Simulation summary

Sr3BiAlO6 [P21/c] by DFT-r2SCAN => formation energy -2.76 eV per atom
Y2NBrCl [P3m1] by r2SCAN+rVV10 => formation energy -2.16 eV per atom
LaNi2GeAs [P4/nmm, tetragonal] by DFT-r2SCAN => formation energy -0.85 eV per atom
FrSb2S4 [P-1, triclinic] by r2SCAN+rVV10 => formation energy -0.63 eV per atom
V6Ga5 [P6_3/mmc, hexagonal] by DFT-r2SCAN => formation energy -0.27 eV per atom
KTaVO5 [C2/c, monoclinic] by r2SCAN+U => formation energy -2.75 eV per atom
Rb2SrPaTe4 [P2/m, monoclinic] by r2SCAN+rVV10 => formation energy -1.46 eV per atom
RbSb2Te4 [P-1, triclinic] by r2SCAN+rVV10 => formation energy -0.40 eV per atom
ScV2Ru5B2 [Cmmm, orthorhombic] by DFT-r2SCAN => formation energy -0.54 eV per atom
CsSbBrF3 [P-1, triclinic] by DFT-r2SCAN => formation energy -2.38 eV per atom
Cs3Ce2AgS6 [C2/m, monoclinic] by r2SCAN+rVV10 => formation energy -1.62 eV per atom
HoIr [Pm-3m, cubic] by DFT-r2SCAN => formation energy -0.97 eV per atom [experiment: formation enthalpy -161 kJ/mol (298 K, high temperature calorimetry)]
C12H19BiN2O4S [Pc, monoclinic] by r2SCAN+rVV10 => formation energy -0.28 eV per atom
Sc4Rh3Ag [P4/mmm] by DFT-r2SCAN => formation energy -0.87 eV per atom
TlPbAcBr6 [P4_2nm, tetragonal] by r2SCAN+rVV10 => formation energy -1.52 eV per atom
EuRhSiN [P4/nmm] by DFT-r2SCAN => formation energy -1.26 eV per atom
K3Bi2(AsO4)3 [C2/c, monoclinic] by DFT-r2SCAN => formation energy -1.67 eV per atom
BaYbIr2N2 [P-4m2, tetragonal] by DFT-r2SCAN => formation energy -0.82 eV per atom
La2Ni3PtGe4 [P-4m2, tetragonal] by DFT-r2SCAN => formation energy -0.78 eV per atom
ScMg5Pd4 [P4/mmm, tetragonal] by DFT-r2SCAN => formation energy -0.57 eV per atom
ScCo2RhB [P4/mmm, tetragonal] by DFT-r2SCAN => formation energy -0.46 eV per atom
CdSnGeO5 [C2/c, monoclinic] by DFT-r2SCAN => formation energy -1.73 eV per atom
K2NaTlAs2 [Ibam, orthorhombic] by r2SCAN+rVV10 => formation energy -0.50 eV per atom
C11H13CrNO5S [P-1] by r2SCAN+rVV10 => formation energy -0.31 eV per atom